## α-cristobalite SiO2(101) with 4.9 Q³ silanols/nm², C atom (bonded to 3 H and Al; C-Al 1.96 Å) of intact adsorbed AlMe2Cl, θ = 0.61 nm⁻²
r²SCAN ΔSCF on r²SCAN+rVV10 geometries results
remark: its lab check passed, but had no case like this
C 1s BE (vs. E_vac of the adsorbate-free surface, one-point calibration to experiment): 289.00 eV